We ran TM on HfZrN₂O (I4mm) (remark: doubtful: it includes the strain energy of another functional's geometry) and found that its ΔH_f is -2.2 eV per atom.

We ran r2SCAN on Y₂AgSe (Cmcm) and found that its ΔH_f is -1.2 eV per atom.

When Ti2NbCo4Ge4 (Immm) is calculated with r2SCAN, the ΔH_f is -0.4 eV per atom.

We ran SevenNet-l3i5 (machine-learned potential) on CeGaO₃ (Pnma) and found that its ΔH_f is -2.6 eV per atom.

When MgPd4Zn3 (P4/mmm) is calculated with WC (remark: doubtful: it includes the strain energy of another functional's geometry), the ΔH_f is -0.6 eV per atom.

When MgYAu4Zn2 (R-3m) is calculated with PBEsol, the ΔH_f is -0.5 eV per atom.

We ran LDA on Ga2AlAsTe2S (Cm) (remark: doubtful: it includes the strain energy of another functional's geometry) and found that its ΔH_f is -0.4 eV per atom.

When MgYPdAg (F-43m) is calculated with r²SCAN+D3(BJ), the ΔH_f is -0.5 eV per atom.

When Ta₄Al₂CN (P-3m1) is calculated with LDA (remark: doubtful: it includes the strain energy of another functional's geometry), the ΔH_f is -0.8 eV per atom.

We ran HSE06 on RbUAuTe3 (Cmcm) (remark: doubtful: it includes the strain energy of another functional's geometry) and found that its ΔH_f is -1.1 eV per atom.

When Pt₁₂Ni₃Cu (P4/mmm) is calculated with HSE06 (remark: doubtful), the ΔH_f is -0.2 eV per atom.

We ran SCAN on BeHg₅Te₆ (Cm) (remark: doubtful: it includes the strain energy of another functional's geometry) and found that its ΔH_f is -0.2 eV per atom.

We ran vdW-DF2 on Zr₂TaSe₆ (R-3) and found that its ΔH_f is -1.1 eV per atom.

We ran SevenNet-l3i5+D3(BJ) (machine-learned potential) on perovskite GdScO₃ and found that its ΔH_f is -3.6 eV per atom.

We ran MACE-MPA-0 (machine-learned potential) on FeGe₃ (P-1) and found that its ΔH_f is 0.1 eV per atom.

When zinc-blende BeO is calculated with LDA, the ΔH_f is -3.1 eV per atom. In the lab, BeO (bromellite, P63mc) shows a formation enthalpy of -598.7 kJ/mol (298 K).